Ru(cyclo[C(CH2CH2)CHCHCHCHCH])(CH2CHCHCH2) on Ru(10-15) by rev-vdW-DF2 (remark: a bond is so stretched that an adsorbate may be little more than its pieces; some starts fell apart, so it may be short-lived) → shortest bond from adsorbate Ru to surface Ru 2.50 Å, shortest bond from adsorbate C to surface Ru 2.14 Å, shortest bond from adsorbate H to surface Ru 2.00 Å, longest C-C bond length within the adsorbate 1.53 Å, C-H bond length within the adsorbate 1.15 Å, Ru-C bond length within the adsorbate 2.15 Å